Crystal & Space group & Case & Theory & Quadrupole coupling eQVzz/h of ⁶⁹Ga [MHz] & Net spin on the atom (in its Voronoi cell) [electrons] \\
\hline
wurtzite GaN & P63mc & Fe on Ga's site next to interstitial N, charge -1, spin 3/2, about Cs symmetry, nucleus: Ga with 4 N at 1.92 to 1.96 Å, 3.06 Å from the atom with the most spin, mean of 2 alike & PBEsol on HSE06 geometries & -10.5 & 0.008 \\